With r2SCAN, we obtain for a neutral Ga vacancy (next to 1 As and 3 Sb) in Ga3Al2As2Sb3 in Cm (30-atom cell, from the pure elements) (remark: doubtful) a formation energy E$_f$ of 2.4 eV.
With PBEsol, we obtain for an O$_\text{i}^{×}$ center in hexagonal TaB$_2$ (in the tantalum-rich limit, using a cell of 24 atoms) a formation energy E$_f$ of 2.4 eV.
With revPBE, we obtain for a Vac$_\text{S}^{×}$ center (next to 2 Mo and 1 W) in a sheet of MoW$_2$S$_6$ (27-atom supercell, referenced to the pure elements) (remark: doubtful: it includes the strain energy of another functional's geometry) a formation energy E$_f$ of 2.5 eV.
With LDA, we obtain for a Vac$_\text{Ga}^{×}$ center in GaIn$_2$Sb$_3$ in P3m1, #156 (24-atom supercell, referenced to the pure elements) a formation energy E$_f$ of 2.1 eV.
Calculations on a Vac$_\text{Pd}^{×}$ center (site 1 of 2) in PdSeS in P2$_1$/c, #14 (24-atom supercell, referenced to the pure elements) with SCAN (remark: doubtful: it includes the strain energy of another functional's geometry) yield a formation energy E$_f$ of 1.6 eV.
With LDA, we obtain for a Se$_\text{i}^{×}$ center in ordered ZrSe$_{0.5}$Te$_{1.5}$ in P3m1, #156 (24-atom supercell, referenced to the pure elements) (remark: doubtful: it includes the strain energy of another functional's geometry) a formation energy E$_f$ of 0.3 eV.
With PBEsol, we obtain for a neutral S vacancy (next to 1 Ge and 2 Sn) in SnGeSSe in Pm (32-atom cell, from the pure elements) (remark: doubtful: it includes the strain energy of another functional's geometry) a formation energy E$_f$ of 2.2 eV.
With PBE, we obtain for a Vac$_\text{Cl}^{×}$ center in InCl in Cmcm, #63 (in the indium-rich limit, using a cell of 24 atoms) (remark: doubtful: it includes the strain energy of another functional's geometry) a formation energy E$_f$ of 0.9 eV.
Calculations on a N$_\text{i}^{×}$ center in Mo$_2$WC$_3$ in P$\bar{6}$m2, #187 (24-atom supercell, referenced to the pure elements) with LAK (remark: doubtful: it includes the strain energy of another functional's geometry) yield a formation energy E$_f$ of 4.5 eV.
Calculations on a Vac$_\text{N}^{×}$ center (next to 1 Mg and 3 Sn) in SnMgN$_2$ in R3m, #160 (28-atom supercell, referenced to the pure elements) with SevenNet-l3i5 (machine-learned potential) yield a formation energy E$_f$ of 1.7 eV.
Calculations on an Al$_\text{i}^{×}$ center in Al$_3$Ga$_2$InN$_6$ in P3m1, #156 (48-atom supercell, referenced to the pure elements) with PBE yield a formation energy E$_f$ of 5.5 eV.
Calculations on a neutral Si vacancy (next to 4 Si) in GeSi7 in P-43m (32-atom cell, Ge-rich) with MACE-MPA-0 (machine-learned potential) yield a formation energy E$_f$ of 2.6 eV.
With LDA, we obtain for a Vac$_\text{W}^{×}$ center in ordered W$_{0.5}$Mo$_{0.5}$S$_2$ in R3m, #160 (24-atom supercell, referenced to the pure elements) (remark: doubtful: it includes the strain energy of another functional's geometry) a formation energy E$_f$ of 6.6 eV.
With PBE, we obtain for a Vac$_\text{Hf}^{×}$ center (site 1 of 2) in HfC in P6$_3$mc, #186 (in the carbon-rich limit, using a cell of 32 atoms) a formation energy E$_f$ of 7.8 eV.
With MACE-MPA-0 (machine-learned potential), we obtain for a H$_\text{i}^{×}$ center in ordered TiSe$_{0.5}$S$_{0.5}$ in Imm2, #44 (32-atom supercell, referenced to the pure elements) a formation energy E$_f$ of -0.3 eV.
With r2SCAN, we obtain for a neutral O vacancy (site 2 of 4) in VNb2TaO8 in Cmm2 (24-atom cell, from the pure elements) a formation energy E$_f$ of 6.8 eV.
Calculations on a N$_\text{i}^{×}$ center in InSc$_2$N$_3$ in P$\bar{3}$m1, #164 (biaxially strained by +3% in the (0001) plane ({111} in cubic notation), cell of 24 atoms, elemental reference states) with PBE (remark: doubtful: it includes the strain energy of another functional's geometry) yield a formation energy E$_f$ of 3.7 eV.
Calculations on a neutral Mg vacancy in spinel MgRh2O4 in Fd-3m (28-atom cell, from the pure elements) with r2SCAN yield a formation energy E$_f$ of 5.8 eV.
With PBE, we obtain for a Vac$_\text{Zr}^{×}$ center in CrB-type ZrSi (in the zirconium-rich limit, using a cell of 24 atoms) a formation energy E$_f$ of 3.8 eV.
With r2SCAN, we obtain for a Vac$_\text{Bi}^{×}$ center in BiSnSbSe$_4$ in R3m, #160 (28-atom supercell, referenced to the pure elements) (remark: doubtful: it includes the strain energy of another functional's geometry) a formation energy E$_f$ of 2.1 eV.
With r2SCAN+D3(BJ)-ATM, we obtain for a neutral As interstitial in Ga10AlInP10As2 in P1 (24-atom cell, from the pure elements) (remark: doubtful: it includes the strain energy of another functional's geometry) a formation energy E$_f$ of 3.2 eV.
With LDA, we obtain for a Vac$_\text{Si}^{×}$ center in willemite-II Si$_3$N$_4$ in I$\bar{4}$3d, #220 (in the silicon-rich limit, using a cell of 28 atoms) (remark: doubtful: it includes the strain energy of another functional's geometry) a formation energy E$_f$ of 11.4 eV.
With TPSS, we obtain for a Vac$_\text{C}^{×}$ center (next to 3 C and 1 Si) in SiC$_3$ in R3m, #160 (biaxially strained by -0.75% in the (0001) plane ({111} in cubic notation), cell of 28 atoms, silicon-rich conditions) (remark: doubtful: it includes the strain energy of another functional's geometry) a formation energy E$_f$ of 3.0 eV.
Calculations on a Vac$_\text{Ti}^{×}$ center (site 2 of 3) in ordered TiGe$_{0.75}$Si$_{1.25}$ in C2, #5 (36-atom supercell, referenced to the pure elements) with SevenNet-0 (machine-learned potential) yield a formation energy E$_f$ of 2.6 eV.
Calculations on a neutral C vacancy (site 6 of 6) in TaSiC2 in P3m1 (36-atom cell, from the pure elements) with PET-MAD-S 1.6 (machine-learned potential) yield a formation energy E$_f$ of 1.6 eV.
Calculations on a Vac$_\text{Pt}^{×}$ center in PdPtTe$_2$Se$_2$ in Pm, #6 (24-atom supercell, referenced to the pure elements) with PBE yield a formation energy E$_f$ of 1.8 eV.
With vdW-DF-cx, we obtain for a Vac$_\text{In}^{×}$ center (next to 4 P) in Al$_2$In$_2$P$_3$As in R3m, #160 (32-atom supercell, referenced to the pure elements) (remark: doubtful: it includes the strain energy of another functional's geometry) a formation energy E$_f$ of 3.8 eV.
With PET-OMat-S (machine-learned potential), we obtain for a Vac$_\text{I}^{×}$ center in CsCl-type TlI (in the iodine-rich limit, using a cell of 32 atoms) a formation energy E$_f$ of 1.4 eV.
With SevenNet-0 (machine-learned potential), we obtain for a Te$_\text{Ge}^{×}$ center in a sheet of GaGeTe (24-atom supercell, referenced to the pure elements) a formation energy E$_f$ of 0.2 eV.
With PET-MAD-S 1.6 (machine-learned potential), we obtain for a H$_\text{i}^{×}$ center in Ge in P$\bar{3}$m1, #164 (referenced to the elemental phases, 36 atoms per supercell, biaxial ε$_∥$ = -2% in (0001)) a formation energy E$_f$ of 1.2 eV.
Calculations on a Ga$_\text{Ru}^{×}$ center in Ga$_2$RhRu in Fm$\bar{3}$m, #225 (32-atom supercell, referenced to the pure elements) with PBEsol (remark: doubtful) yield a formation energy E$_f$ of 1.1 eV.
With PBE, we obtain for a Vac$_\text{S}^{×}$ center in a sheet of SnSSe (36-atom supercell, referenced to the pure elements) a formation energy E$_f$ of 1.2 eV.